First-principles data

Q: What does DFT-PBEsol give for a (11-20) film of ZrAuGa (about 9 Å thick, with Ag for the outermost Au)?
A: The average distance from each atom to its closest neighbor is 2.645 Å, the vertical distance between the top and bottom atoms is 6.815 Å and the nearest-neighbour distance from a substitution site to the rest of the slab is 2.559 Å.

Q: What does DFT-r2SCAN give for a GaZnMg(010) slab (space group C2/m, no. 12) (8.5 Å thick film)?
A: The average distance from each atom to its closest neighbor is 2.662 Å, the film thickness (nucleus to nucleus) is 6.842 Å and the minimum nearest-neighbour distance is 2.519 Å.

Task: estimate the DFT-r2SCAN result for a Nb3CN2(10-10) slab (space group P-62m, no. 189) (17.8 Å thick film).
Answer: average distance from each atom to its closest neighbor 2.196 Å, film thickness (nucleus to nucleus) 16.20 Å and minimum nearest-neighbour distance 2.056 Å

Task: estimate the DFT-r2SCAN result for the (11-20) surface of MoRu2Co (space group P-6m2) (4.0 Å film).
Answer: average distance from each atom to its closest neighbor 2.474 Å, film thickness (nucleus to nucleus) 2.642 Å and minimum nearest-neighbour distance 2.228 Å

Task: estimate the DFT-r2SCAN result for a CoIr2(001) slab (space group C2/m, no. 12) (12.0 Å thick film).
Answer: average distance from each atom to its closest neighbor 2.582 Å, film thickness (nucleus to nucleus) 10.42 Å and minimum nearest-neighbour distance 2.572 Å

Q: What does r2SCAN+D3(BJ) give for a sheet of TiSnSSe3 (space group Pm) (2 layers)?
A: The average distance from each atom to its closest neighbor is 2.550 Å, the vertical distance between the top and bottom atoms is 9.218 Å and the mean spacing of neighbouring layers is 6.086 Å.

Task: estimate the DFT-r2SCAN result for a PdPt4Co(110) slab (space group P4/mmm, no. 123) (3.8 Å thick film).
Answer: average distance from each atom to its closest neighbor 2.619 Å, film thickness (nucleus to nucleus) 1.952 Å and minimum nearest-neighbour distance 2.548 Å

Q: What does DFT-r2SCAN give for a CuPdYLa(110) slab (space group F-43m, no. 216) (10.0 Å thick film)?
A: The average distance from each atom to its closest neighbor is 2.858 Å, the film thickness (nucleus to nucleus) is 8.248 Å and the minimum nearest-neighbour distance is 2.827 Å.

Q: What does DFT-HSE06 give for the (001) surface of LaFeF6 (space group Fm-3m) (4.3 Å film)?
A: The average distance from each atom to its closest neighbor is 1.978 Å, the film thickness (nucleus to nucleus) is 3.621 Å and the minimum nearest-neighbour distance is 1.811 Å.

Task: estimate the DFT-r2SCAN result for the (100) surface of Ba3Sn2 (space group P43212) (13.1 Å film).
Answer: average distance from each atom to its closest neighbor 3.308 Å, film thickness (nucleus to nucleus) 12.34 Å and minimum nearest-neighbour distance 2.961 Å

Q: What does DFT-PBEsol give for a (010)-oriented slab of dichromium boride (roughly 7 Å in thickness, outermost Cr sites occupied by Mn) (remark: doubtful)?
A: The average distance from each atom to its closest neighbor is 2.065 Å, the vertical distance between the top and bottom atoms is 6.400 Å and the nearest-neighbour distance from a substitution site to the rest of the slab is 2.174 Å.

Task: estimate the DFT-HSE06 result for the (010) surface of YSeO3F (space group P21/m) (10.5 Å film).
Answer: average distance from each atom to its closest neighbor 1.858 Å, film thickness (nucleus to nucleus) 9.442 Å and minimum nearest-neighbour distance 1.652 Å